DFT results

FeSrCO2 [P4/mmm, #123] was studied in PBEsol, where its formation energy equals -0.87 eV atom⁻¹.
Within PBEsol, Ga2Al2AsP3 [Pm] is found to have a cell volume per atom of 20.9 Å³/atom.
Within PBEsol, a neutral Si interstitial in SnSiGe2 [P3m1] (36-atom cell) is found to have a max. displacement of host atoms of 2.498 angstrom.
Pb substituting for As (next to 6 Te) in As2Te3 [C2/m] (1 in 12) was studied in r2SCAN+rVV10, where its substitution energy equals -0.18 eV.
A neutral sulfur vacancy in In4Te2SeS [P3m1, #156] (relative to the pure elements, supercell of 32 atoms) was studied in LDA (remark: doubtful: it includes the strain energy of another functional's geometry), where its formation enthalpy equals 2.82 eV.
Within PBEsol, the (11-20) surface of Cd2AsCl [R3m] (8.8 Å film) is found to have a surface energy σ of 0.15 J m⁻².
Within revTPSS, a (010)-oriented alpha-HGaO2 surface [Pnma, #62] (film 6.0 angstroms in thickness) is found to have a conduction band minimum below the vacuum level of 4.22 eV.
V2ErGdO8 [I-4m2, #119] was studied in HSE06, where its largest on-site spin moment equals 6.892 μB.